reconstructed F-terminated a-Al2O3 surface, recoil ejection of O from the surface, O sitting 2.28 Å below the top atom, 2-fold coordinated to substrate Al, one run after a 10.96 eV kick straight out along the normal, lateral cell area 1.11 nm², 0 K by r2SCAN molecular dynamics (remark: a learned potential made the glass) => force pulling the O back (at 4.78 fs) 4.95 eV/Å, force pulling the O back (at 10.21 fs) 6.56 eV/Å, force pulling the O back (at 15.92 fs) 5.93 eV/Å, force pulling the O back (at 25.48 fs) 1.92 eV/Å, force pulling the O back (at 38.09 fs) 1.42 eV/Å, force pulling the O back (at 57.62 fs) 0.63 eV/Å